We ran AM05 on a barium vanadium sulfide(1 1 0) slab in Cmc2$_{1}$ (film 23.0 angstroms in thickness) (remark: doubtful: it includes the strain energy of another functional's geometry) and found that its surface energy per unit area is 0.32 J m-2.
We ran SCAN on the (100) surface of KCO2H in Cmcm (11.7 Å film) (remark: doubtful: it includes the strain energy of another functional's geometry) and found that its surface energy per unit area is 0.33 J m-2.
When the (10-10) surface of SrNi3Ge2 in P63/mmc (10.4 Å film) is calculated with HSE06 (remark: doubtful: it includes the strain energy of another functional's geometry), the surface energy per unit area is 1.62 J m-2.
We ran PBEsol on a Ta$_{4}$WMn$_{5}$(1 0 1) slab in P4/mmm (film 11.8 angstroms in thickness) and found that its surface energy per unit area is 3.66 J m-2.
When a WCo$_{4}$Al(10$\bar{1}$0) slab in P$\bar{3}$m1 (film 8.0 angstroms in thickness) is calculated with MACE-MPA-0 (machine-learned potential), the surface energy per unit area is 2.23 J m-2.
We ran WC on a Nb$_{2}$Ru$_{3}$In(1 1 0) slab in P4/mmm (film 9.0 angstroms in thickness) (remark: doubtful: it includes the strain energy of another functional's geometry) and found that its surface energy per unit area is 1.93 J m-2.
When a W$_{2}$Co$_{3}$Ni$_{3}$(10$\bar{1}$0) slab in R32 (film 5.8 angstroms in thickness) is calculated with PBEsol, the surface energy per unit area is 3.02 J m-2.
We ran HSE06 on a dhcp iron monohydride(11$\bar{2}$0) slab in P6$_{3}$/mmc (film 3.9 angstroms in thickness) (remark: doubtful: it includes the strain energy of another functional's geometry) and found that its surface energy per unit area is 1.51 J m-2.
We ran r2SCAN on a Cs$_{2}$SnCl$_{2}$I$_{2}$(1 0 0) slab in I4/mmm (film 8.3 angstroms in thickness) and found that its surface energy per unit area is 0.16 J m-2.
We ran mBEEF on a MgSc$_{2}$B$_{6}$(10$\bar{1}$0) slab in P6/mmm (film 18.6 angstroms in thickness) (remark: doubtful: it includes the strain energy of another functional's geometry) and found that its surface energy per unit area is 2.86 J m-2.
When a BaLa$_{2}$Pt(11$\bar{2}$0) slab in R$\bar{3}$m (film 6.3 angstroms in thickness) is calculated with r²SCAN+SOC, the surface energy per unit area is 0.69 J m-2.
When a MgCd$_{2}$HgTe$_{4}$(11$\bar{2}$0) slab in P3m1 (film 6.9 angstroms in thickness) is calculated with PBEsol, the surface energy per unit area is 0.25 J m-2.
When a NbFeGe(0 1 0) slab in Pnma (film 3.8 angstroms in thickness) is calculated with PET-OMat-S (machine-learned potential), the surface energy per unit area is 1.85 J m-2.
When a Ru$_{3}$Ir$_{2}$NiAl$_{2}$(1 1 0) slab in P4/mmm (film 7.7 angstroms in thickness) is calculated with r2SCAN, the surface energy per unit area is 2.69 J m-2.
We ran MACE-MPA-0 (machine-learned potential) on a Ti$_{2}$Ta$_{2}$Ru$_{3}$Cu(11$\bar{2}$0) slab in R3m (film 6.6 angstroms in thickness) and found that its surface energy per unit area is 1.96 J m-2.
When a Na$_{4}$AgI$_{5}$(11$\bar{2}$0) slab in R$\bar{3}$m (film 8.9 angstroms in thickness) is calculated with r2SCAN, the surface energy per unit area is 0.21 J m-2.
When a Hf$_{2}$NbCN$_{2}$(1 1 0) slab in I4mm (film 6.7 angstroms in thickness) is calculated with r²SCAN+D3(BJ)-ATM+SOC (remark: doubtful: it includes the strain energy of another functional's geometry), the surface energy per unit area is 1.87 J m-2.
We ran r2SCAN on an Au$_{2}$Cu$_{3}$(0 0 1) slab in Immm (film 14.6 angstroms in thickness) and found that its surface energy per unit area is 1.03 J m-2. When Cu0.6Au0.4 (alloy) is measured, the mean surface energy is 0.93 J/m² (1123 K).
We ran PET-MAD-S 1.6+D3(BJ) (machine-learned potential) on the (100) surface of In2Ga2BAs5 in I-4m2 (7.9 Å film) and found that its surface energy per unit area is 0.69 J m-2.
When a Ni$_{3}$Cu$_{4}$(1 0 0) slab in C2/m (film 10.8 angstroms in thickness) is calculated with MEAM (force field), the surface energy per unit area is 1.68 J m-2.
When an AgSn$_{5}$(0 1 0) slab in Cmmm (film 7.3 angstroms in thickness) is calculated with r2SCAN, the surface energy per unit area is 0.27 J m-2.
When a LuCuSi(11$\bar{2}$0) slab in P6$_{3}$/mmc (film 4.1 angstroms in thickness) is calculated with r²SCAN+SOC (remark: doubtful: it includes the strain energy of another functional's geometry), the surface energy per unit area is 1.66 J m-2.
When an arsenopyrite-type FeAsTe(0 1 0) slab (film 6.0 angstroms in thickness) is calculated with SevenNet-l3i5 (machine-learned potential), the surface energy per unit area is 0.86 J m-2.
We ran HSE06 on a Nb$_{2}$CuCS$_{2}$(11$\bar{2}$0) slab in P3m1 (film 10.0 angstroms in thickness) (remark: doubtful: it includes the strain energy of another functional's geometry) and found that its surface energy per unit area is 1.44 J m-2.